rSCAN run on t-Te, substitutional P, 3.7% P finished: calculated energy separation between the highest filled and lowest empty states = 0.000 eV
r2SCAN+rVV10 run on wurtzite Si0.5Ge0.5 [P63mc, No. 186], neutral Ge vacancy, 36-atom cell finished: calculated energy separation between the highest filled and lowest empty states = 0.000 eV
optB88-vdW run on ordered MoS0.5Se0.5Te [P3m1, No. 156], neutral S vacancy, 24-atom cell finished: calculated energy separation between the highest filled and lowest empty states = 0.000 eV
B3LYP run on K3SbTe4 [I-43m] finished: calculated energy separation between the highest filled and lowest empty states = 1.488 eV
GGA-PBEsol run on chalcopyrite CdGeAs2 finished: calculated energy separation between the highest filled and lowest empty states = 0.000 eV
GGA-PBE run on goethite (HFeO2) [Pnma, No. 62], neutral Fe vacancy, 32-atom cell finished: calculated energy separation between the highest filled and lowest empty states = 0.000 eV
LDA run on ordered W0.5Mo0.5Se1.5Te0.5 [P3m1, No. 156], In replacing Mo (next to 6 Se), 16.7% In finished: calculated energy separation between the highest filled and lowest empty states = 0.000 eV
LDA run on SnPbTe2 [R-3m, No. 166], neutral antisite Sn on the Te sublattice, 28-atom cell finished: calculated energy separation between the highest filled and lowest empty states = 0.000 eV
GGA-PBE run on ordered Hf0.25Ti0.5Zr0.25S2 [P2/m, No. 10], neutral antisite Hf on the Ti sublattice (site 1 of 2), 24-atom cell finished: calculated energy separation between the highest filled and lowest empty states = 0.127 eV
GGA-PBE run on ZnCd3O4 [P-43m] finished: calculated energy separation between the highest filled and lowest empty states = 0.000 eV
TPSS run on Bi3Te2Se [P3m1, No. 156] finished: calculated energy separation between the highest filled and lowest empty states = 0.110 eV
LDA run on galena (PbS) [Fm-3m], neutral S vacancy, 32-atom cell finished: calculated energy separation between the highest filled and lowest empty states = 0.000 eV